ZnHg<sub>2</sub>PbSe<sub>4</sub> (Pm) | SevenNet-l3i5 (machine-learned potential) | bulk modulus 38 GPa
Bi<sub>4</sub>P<sub>3</sub>Se (Pm) | DFT-PBEsol | bulk modulus 55 GPa
SrRbCsH<sub>4</sub> (Cmcm), lattice fixed to that of CsRbCaH<sub>4</sub> | DFT-PBEsol | bulk modulus 26 GPa
Al<sub>3</sub>Fe<sub>2</sub> (I4/mmm) | DFT-r2SCAN | bulk modulus 75 GPa
Heusler LuNi2Sn (Fm-3m) | N12 | bulk modulus 125 GPa
Sr3MoSe6 (P21/c) | PET-MAD-S 1.6 (machine-learned potential) | bulk modulus 41 GPa
Zr<sub>3</sub>PtS<sub>6</sub>Se<sub>2</sub> (R-3m) | DFT-PBEsol | bulk modulus 41 GPa
NbBaP<sub>2</sub> (R-3m) | DFT-PBEsol | bulk modulus 90 GPa